Simulation summary

We ran strained cells' levels (r²SCAN, without spin-orbit coupling) on kesterite-type Cu2ZnSnS4 (temperature: 300, bands: hse06, carriers: electrons, doping: 19) and found that its conduction-band deformation potential is 5.1 eV.
When La(CN2)Br (P21/m) is calculated with strained cells' levels (r²SCAN, without spin-orbit coupling), the conduction-band deformation potential is 1.8 eV.